Crystal & System & Functional & Remark & Result \\
\hline
Co(acac)2* → Co(acac)* + acac* on Co(0001) & acac: acetylacetonate & optB88-vdW//rev-vdW-DF2 & this method puts whole depositions too far uphill & reaction energy for separately adsorbed reactants and products 0.28 eV \\
reaction Ru(PhEt)(chd)* + O* → Ru(chd)* + cyclo[C(CH2CH3)(O)CHCHCHCHCH]* on Ru(0001) & PhEt: ethylbenzene, chd: 1,3-cyclohexadiene & RPBE//rev-vdW-DF2 & this method puts whole depositions too far uphill & reaction energy for separately adsorbed reactants and products -0.88 eV \\
the reaction CCHC(C)O* → CCC(C)O* + H* on Mo(110) & - & optB88-vdW//rev-vdW-DF2 & not checked against measurements & reaction energy for separately adsorbed reactants and products 0.13 eV \\
reaction Al(EtCp)(CH3)2* → Al(EtCp)(CH3)* + CH3* on Al/Ir-terminated IrAl(110) & - & optB88-vdW//rev-vdW-DF2 & this method puts whole depositions too far uphill & reaction energy for separately adsorbed reactants and products -0.31 eV \\
the reaction SiH* → H* + Si* on Ni/Si-terminated NiSi(010) (axes b < a < c) & - & RPBE//rev-vdW-DF2 & not checked against measurements & reaction energy for separately adsorbed reactants and products -0.04 eV \\
the reaction CH3N(CH2)CHC(CH2)O* + O* → CH2N(CH2)CHC(CH2)O* + OH* on Cu(111) & - & RPBE//rev-vdW-DF2 & not checked against measurements & reaction energy for separately adsorbed reactants and products 0.24 eV \\
amorphous InGaZnO$_{4}$ with 6.9 OH/nm² & reaction O-H* + O-MoO2Cl* → (O)2MoO2* + HCl (later ligand exchange; following O-H* + MoO2Cl2 → O-MoO2Cl* + HCl; the grafted Mo is bonded to one O and one OH of the surface), 1.16 nm² cell & HSE06-D3(BJ)//r²SCAN+rVV10 & not checked against measurements; one patch of a glass that a learned potential made & energy of reaction to the separated products 0.95 eV; ΔE$_{rxn}$ (adsorbed products, before desorption) 0.46 eV; product desorption energy 0.49 eV \\
a-Si$_{3}$N$_{4}$ surface bearing 4.3 NH$_{2}$ groups and 4.3 NH groups per nm² & reaction [C2H3O2]* + MoO2Br2 → Br* + [C2H3O2]MoO2Br at a full inhibitor layer of acetic acid (bound by AcOH + NH2* → C2H3O2* + NH3; 4.3 per nm²), 1.16 nm² cell & rev-vdW-DF2//r²SCAN+rVV10 & not checked against measurements; its edge-sharing tetrahedra may be unusually reactive; one patch of a glass that a learned potential made; the slab has a lower form & adsorbed-product state energy with respect to the isolated reactants 0.17 eV \\
elementary step SiCl$_{2}$I$_{2}$* + * → SiCl$_{2}$I* + I* on tetragonal WSi$_{2}$(112) with Si termination & - & optB88-vdW//rev-vdW-DF2 & not checked against measurements; an adsorbate has partly split & reaction energy for separately adsorbed reactants and products -0.65 eV \\
fluorinated α-Al$_{2}$O$_{3}$(0001) with 15.3×10¹⁴ F/cm² & ligand transfer F* + HCOOH → HCOO* + HF, which hands HCOO to a top Al atom (originally bonded to 3 O and 3 F), 1.37 nm² cell & RPBE//r²SCAN+rVV10 & not checked against measurements; the ligand ends on another atom & reaction energy from the separated reactants to the separated products 1.02 eV \\
the reaction cyclo[CH2CH2CH2CH2CH2CH]* → cyclo[CH2CH2CH2CH2CHCH]* + H* on Rh(211) & - & RPBE//rev-vdW-DF2 & not checked against measurements & reaction energy for separately adsorbed reactants and products -0.38 eV \\
the reaction MoO(OH)Cl2* → MoO2Cl2* + H* on Si-terminated hexagonal MoSi2(10-11) & - & RPBE//rev-vdW-DF2 & this method puts whole depositions too far uphill & reaction energy for separately adsorbed reactants and products -0.67 eV \\